First-principles data

- Si at the coincidence interface of Ru(0001) with Ti-terminated TiN(111), substituting for Ru 1.2 Å from the interface plane, one solute atom per 1.01 nm², matched at 16:13 surface cells, rotated by 13.9°, TiN strained by 0.3% and 0.3%: r2SCAN meta-GGA (remark: not checked against measurements; an idealized interface, with no sites tried inside the TiN) energy change on moving the solute from a substitutional site in bulk Ru to the segregation site -0.61 eV